Simulation summary

DD-PBE0 + transition-state theory with r²SCAN prefactors predicts that interstitial hydrogen in amorphous gallium zinc oxide (Ga:Zn = 1:5) (model 1 (150 atoms/cell)) (remark: a learned potential made the glass; the activation energy is too high, to judge by measurements) has a log10 of the effective defect diffusivity in cm²/s at 100 °C, Fermi level at the conduction band minimum, including trapping at charge -1 of -21.7, a log10 of the effective defect diffusivity in cm²/s at 200 °C, Fermi level at the conduction band minimum, including trapping at charge -1 of -17.2, a log10 of the effective defect diffusivity in cm²/s at 300 °C, Fermi level at the conduction band minimum, including trapping at charge -1 of -14.3 and a log10 of the effective defect diffusivity in cm²/s at 400 °C, Fermi level at the conduction band minimum, including trapping at charge -1 of -12.3.
HSE06 (relaxed in HSE06) + transition-state theory with r²SCAN prefactors gives interstitial hydrogen in amorphous InGaZnO4 quenched at 270 K/ps (model 6 (168 atoms/cell)) (remark: a learned potential made the glass; the activation energy is too high, to judge by measurements) a log10(D [cm²/s]) (q = +1, T = 100 °C) of -19.6, a log10(D [cm²/s]) (q = +1, T = 200 °C) of -15.8, a log10(D [cm²/s]) (q = +1, T = 300 °C) of -13.4 and a log10(D [cm²/s]) (q = +1, T = 400 °C) of -11.7.
HISS + transition-state theory with r²SCAN prefactors predicts that an O vacancy in amorphous In-Ga-Zn oxide (In:Ga:Zn = 1:1:4) (156-atom sample no. 6) (remark: a learned potential made the glass; not checked against measurements; corrected for the glass's own relaxation) has a log10 of the effective defect diffusivity in cm²/s at 100 °C, Fermi level at the conduction band minimum, including trapping at charge 0 of -28.2, a log10 of the effective defect diffusivity in cm²/s at 200 °C, Fermi level at the conduction band minimum, including trapping at charge 0 of -22.7, a log10 of the effective defect diffusivity in cm²/s at 300 °C, Fermi level at the conduction band minimum, including trapping at charge 0 of -19.1 and a log10 of the effective defect diffusivity in cm²/s at 400 °C, Fermi level at the conduction band minimum, including trapping at charge 0 of -16.5.
r²SCAN + transition-state theory predicts that O vacancy in amorphous In–Ga–O with a cation ratio In:Ga of 2:1 (model 4 (180 atoms/cell)) (remark: a learned potential made the glass; not checked against measurements) has a log10(D [cm²/s]) (q = +2, T = 100 °C) of -20.8, a log10(D [cm²/s]) (q = +2, T = 200 °C) of -16.7, a log10(D [cm²/s]) (q = +2, T = 300 °C) of -13.9 and a log10(D [cm²/s]) (q = +2, T = 400 °C) of -12.0.
HISS + transition-state theory with r²SCAN prefactors gives interstitial H in a non-crystalline In-Ga-Zn mixed oxide (In:Ga:Zn = 1:3:2 by moles of metal) (model 1 (168 atoms/cell)) (remark: a learned potential made the glass; the activation energy is too high, to judge by measurements; the highest saddle's energy is only estimated) a log10 of the effective defect diffusivity in cm²/s at 100 °C, Fermi level at the conduction band minimum, including trapping at charge -1 of -20.7, a log10 of the effective defect diffusivity in cm²/s at 200 °C, Fermi level at the conduction band minimum, including trapping at charge -1 of -16.6, a log10 of the effective defect diffusivity in cm²/s at 300 °C, Fermi level at the conduction band minimum, including trapping at charge -1 of -13.9 and a log10 of the effective defect diffusivity in cm²/s at 400 °C, Fermi level at the conduction band minimum, including trapping at charge -1 of -12.0.
HISS + transition-state theory with r²SCAN prefactors gives V_O in amorphous In-Ga-Zn-O (In:Ga:Zn = 1:2:1 at. ratio) (model 7 (171 atoms/cell)) (remark: a learned potential made the glass; not checked against measurements) a log10 of the effective defect diffusivity in cm²/s at 100 °C, Fermi level at the conduction band minimum, including trapping at charge 0 of -33.7, a log10 of the effective defect diffusivity in cm²/s at 200 °C, Fermi level at the conduction band minimum, including trapping at charge 0 of -26.7, a log10 of the effective defect diffusivity in cm²/s at 300 °C, Fermi level at the conduction band minimum, including trapping at charge 0 of -22.1 and a log10 of the effective defect diffusivity in cm²/s at 400 °C, Fermi level at the conduction band minimum, including trapping at charge 0 of -18.9.
HSE06 (relaxed in HSE06) + transition-state theory with r²SCAN prefactors gives V_O in amorphous In-Ga-Zn-O (In:Ga:Zn = 3:1:1 at. ratio) (model 7 (168 atoms/cell)) (remark: a learned potential made the glass; not checked against measurements; corrected for the glass's own relaxation) a log10 of the effective defect diffusivity in cm²/s at 300 °C, Fermi level at the conduction band minimum, including trapping at charge 0 of -8.8.
HSE06 + transition-state theory with r²SCAN prefactors gives O vacancy in amorphous In–Ga–O with a cation ratio In:Ga of 1:2 (model 4 (180 atoms/cell)) (remark: a learned potential made the glass; not checked against measurements; corrected for the glass's own relaxation) a log10 of the effective defect diffusivity in cm²/s at 100 °C, Fermi level at the conduction band minimum, including trapping at charge 0 of -17.9, a log10 of the effective defect diffusivity in cm²/s at 200 °C, Fermi level at the conduction band minimum, including trapping at charge 0 of -14.4, a log10 of the effective defect diffusivity in cm²/s at 300 °C, Fermi level at the conduction band minimum, including trapping at charge 0 of -12.2 and a log10 of the effective defect diffusivity in cm²/s at 400 °C, Fermi level at the conduction band minimum, including trapping at charge 0 of -10.7.
DD-PBE0 + transition-state theory with r²SCAN prefactors predicts that O vacancy in amorphous In–Zn–O with a cation ratio In:Zn of 1:2 (model 6 (156 atoms/cell)) (remark: a learned potential made the glass; not checked against measurements; the highest saddle's energy is only estimated) has a log10 of the effective defect diffusivity in cm²/s at 400 °C, Fermi level at the conduction band minimum, including trapping at charge 0 of -10.2.
HSE06 (relaxed in HSE06) + transition-state theory with r²SCAN prefactors predicts that interstitial H in a non-crystalline In-Ga-Zn mixed oxide (In:Ga:Zn = 1:4:1 by moles of metal) (model 1 (174 atoms/cell)) (remark: a learned potential made the glass; the activation energy is too high, to judge by measurements) has a log10 of the effective defect diffusivity in cm²/s at 100 °C, Fermi level at the conduction band minimum, including trapping at charge -1 of -17.4, a log10 of the effective defect diffusivity in cm²/s at 200 °C, Fermi level at the conduction band minimum, including trapping at charge -1 of -14.1, a log10 of the effective defect diffusivity in cm²/s at 300 °C, Fermi level at the conduction band minimum, including trapping at charge -1 of -11.9 and a log10 of the effective defect diffusivity in cm²/s at 400 °C, Fermi level at the conduction band minimum, including trapping at charge -1 of -10.5.
DD-PBE0 + transition-state theory with r²SCAN prefactors gives O vacancy in amorphous In–Ga–O with a cation ratio In:Ga of 1:5 (model 2 (180 atoms/cell)) (remark: a learned potential made the glass; not checked against measurements) a log10(D [cm²/s]) (q = +2, T = 100 °C) of -22.1, a log10(D [cm²/s]) (q = +2, T = 200 °C) of -17.9, a log10(D [cm²/s]) (q = +2, T = 300 °C) of -15.2 and a log10(D [cm²/s]) (q = +2, T = 400 °C) of -13.3.
r²SCAN + transition-state theory gives V_O in amorphous In-Ga-Zn-O (In:Ga:Zn = 2:1:2 at. ratio) (sample mean) (remark: a learned potential made the glass; not checked against measurements) a log10(D [cm²/s]) (q = +2, T = 100 °C) of -20.6, a log10(D [cm²/s]) (q = +2, T = 200 °C) of -16.7, a log10(D [cm²/s]) (q = +2, T = 300 °C) of -14.1 and a log10(D [cm²/s]) (q = +2, T = 400 °C) of -12.3.
HISS + transition-state theory with r²SCAN prefactors predicts that an O vacancy in amorphous Ga2O3 (180-atom sample no. 7) (remark: a learned potential made the glass; not checked against measurements; corrected for the glass's own relaxation) has a log10 of the effective defect diffusivity in cm²/s at 100 °C, Fermi level at the conduction band minimum, including trapping at charge 0 of -41.5, a log10 of the effective defect diffusivity in cm²/s at 200 °C, Fermi level at the conduction band minimum, including trapping at charge 0 of -32.8, a log10 of the effective defect diffusivity in cm²/s at 300 °C, Fermi level at the conduction band minimum, including trapping at charge 0 of -27.1 and a log10 of the effective defect diffusivity in cm²/s at 400 °C, Fermi level at the conduction band minimum, including trapping at charge 0 of -23.0.
HSE06 (relaxed in HSE06) + transition-state theory with r²SCAN prefactors gives V_O in amorphous In-Ga-Zn-O (In:Ga:Zn = 1:3:6 at. ratio) (model 8 (154 atoms/cell)) (remark: a learned potential made the glass; not checked against measurements) a log10(D [cm²/s]) (q = +2, T = 100 °C) of -16.4, a log10(D [cm²/s]) (q = +2, T = 200 °C) of -13.3, a log10(D [cm²/s]) (q = +2, T = 300 °C) of -11.2 and a log10(D [cm²/s]) (q = +2, T = 400 °C) of -9.7.
DD-PBE0 + transition-state theory with r²SCAN prefactors predicts that interstitial hydrogen in amorphous gallium zinc oxide (Ga:Zn = 2:1) (model 6 (168 atoms/cell)) (remark: a learned potential made the glass; the activation energy is too high, to judge by measurements) has a log10(D [cm²/s]) (q = +1, T = 100 °C) of -18.9, a log10(D [cm²/s]) (q = +1, T = 200 °C) of -15.1, a log10(D [cm²/s]) (q = +1, T = 300 °C) of -12.7 and a log10(D [cm²/s]) (q = +1, T = 400 °C) of -11.0.
DD-PBE0 + transition-state theory with r²SCAN prefactors predicts that interstitial H in amorphous In-Ga-Zn oxide (In:Ga:Zn = 10:1:1) (mean over samples) (remark: a learned potential made the glass; the activation energy is too high, to judge by measurements) has a log10 of the effective defect diffusivity in cm²/s at 100 °C, Fermi level at the conduction band minimum, including trapping at charge -1 of -20.3, a log10 of the effective defect diffusivity in cm²/s at 200 °C, Fermi level at the conduction band minimum, including trapping at charge -1 of -16.2, a log10 of the effective defect diffusivity in cm²/s at 300 °C, Fermi level at the conduction band minimum, including trapping at charge -1 of -13.6 and a log10 of the effective defect diffusivity in cm²/s at 400 °C, Fermi level at the conduction band minimum, including trapping at charge -1 of -11.7.
HSE06 (relaxed in HSE06) + transition-state theory with r²SCAN prefactors predicts that interstitial H in amorphous Ga-Zn oxide (Ga:Zn = 1:1) (162-atom sample no. 8) (remark: a learned potential made the glass; the activation energy is too high, to judge by measurements) has a log10(D [cm²/s]) (q = +1, T = 100 °C) of -16.0, a log10(D [cm²/s]) (q = +1, T = 200 °C) of -13.0, a log10(D [cm²/s]) (q = +1, T = 300 °C) of -11.0 and a log10(D [cm²/s]) (q = +1, T = 400 °C) of -9.7.
DD-PBE0 + transition-state theory with r²SCAN prefactors predicts that V_O in amorphous In-Ga-Zn-O (In:Ga:Zn = 3:2:1 at. ratio) (model 7 (174 atoms/cell)) (remark: a learned potential made the glass; not checked against measurements) has a log10(D [cm²/s]) (q = +2, T = 100 °C) of -16.7, a log10(D [cm²/s]) (q = +2, T = 200 °C) of -13.6, a log10(D [cm²/s]) (q = +2, T = 300 °C) of -11.5 and a log10(D [cm²/s]) (q = +2, T = 400 °C) of -10.1.
HSE06 + transition-state theory with r²SCAN prefactors gives an O vacancy in amorphous In-Ga-Zn oxide (In:Ga:Zn = 3:1:2) (168-atom sample no. 5) (remark: a learned potential made the glass; not checked against measurements; the highest saddle's energy is only estimated) a log10 of the effective defect diffusivity in cm²/s at 100 °C, Fermi level at the conduction band minimum, including trapping at charge 0 of -15.2, a log10 of the effective defect diffusivity in cm²/s at 200 °C, Fermi level at the conduction band minimum, including trapping at charge 0 of -12.2, a log10 of the effective defect diffusivity in cm²/s at 300 °C, Fermi level at the conduction band minimum, including trapping at charge 0 of -10.4 and a log10 of the effective defect diffusivity in cm²/s at 400 °C, Fermi level at the conduction band minimum, including trapping at charge 0 of -9.1.
DD-PBE0 + transition-state theory with r²SCAN prefactors predicts that O vacancy in amorphous In–Zn–O with a cation ratio In:Zn of 1:3 (model 4 (153 atoms/cell)) (remark: a learned potential made the glass; not checked against measurements) has a log10(D [cm²/s]) (q = +2, T = 100 °C) of -18.1, a log10(D [cm²/s]) (q = +2, T = 200 °C) of -14.9, a log10(D [cm²/s]) (q = +2, T = 300 °C) of -12.8 and a log10(D [cm²/s]) (q = +2, T = 400 °C) of -11.4.
DD-PBE0 + transition-state theory with r²SCAN prefactors gives interstitial H in amorphous In-Zn oxide (In:Zn = 5:1) (mean over samples) (remark: a learned potential made the glass; the activation energy is too high, to judge by measurements) a log10 of the effective defect diffusivity in cm²/s at 100 °C, Fermi level at the conduction band minimum, including trapping at charge -1 of -17.4, a log10 of the effective defect diffusivity in cm²/s at 200 °C, Fermi level at the conduction band minimum, including trapping at charge -1 of -14.0, a log10 of the effective defect diffusivity in cm²/s at 300 °C, Fermi level at the conduction band minimum, including trapping at charge -1 of -11.9 and a log10 of the effective defect diffusivity in cm²/s at 400 °C, Fermi level at the conduction band minimum, including trapping at charge -1 of -10.3.
HSE06 + transition-state theory with r²SCAN prefactors predicts that interstitial H in a non-crystalline In-Ga-Zn mixed oxide (In:Ga:Zn = 2:3:1 by moles of metal) (model 8 (174 atoms/cell)) (remark: a learned potential made the glass; the activation energy is too high, to judge by measurements) has a log10 of the effective defect diffusivity in cm²/s at 300 °C, Fermi level at the conduction band minimum, including trapping at charge -1 of -12.6 and a log10 of the effective defect diffusivity in cm²/s at 400 °C, Fermi level at the conduction band minimum, including trapping at charge -1 of -10.9.
HSE06 (relaxed in HSE06) + transition-state theory with r²SCAN prefactors gives O vacancy in amorphous Ga–Zn–O with a cation ratio Ga:Zn of 1:2 (sample mean) (remark: a learned potential made the glass; not checked against measurements) a log10(D [cm²/s]) (q = +2, T = 100 °C) of -21.5, a log10(D [cm²/s]) (q = +2, T = 200 °C) of -17.1, a log10(D [cm²/s]) (q = +2, T = 300 °C) of -14.3 and a log10(D [cm²/s]) (q = +2, T = 400 °C) of -12.3.
HISS + transition-state theory with r²SCAN prefactors predicts that O vacancy in amorphous Ga–Zn–O with a cation ratio Ga:Zn of 5:1 (model 4 (174 atoms/cell)) (remark: a learned potential made the glass; not checked against measurements) has a log10(D [cm²/s]) (q = +2, T = 100 °C) of -20.2, a log10(D [cm²/s]) (q = +2, T = 200 °C) of -16.1, a log10(D [cm²/s]) (q = +2, T = 300 °C) of -13.5 and a log10(D [cm²/s]) (q = +2, T = 400 °C) of -11.7.